DFT results

| Formula | Space group | System | Functional | Result |
|---|---|---|---|---|
| Pb4Se3Te | R-3m | - | PET-MAD-S 1.6 (machine-learned potential) | V/N 31 A^3/atom |
| buetschliite (K2CaC2O6) | - | ε_biax = +1.5% in the (0001) plane | PBE+D4 | CBM effective mass 1.19 m_0 |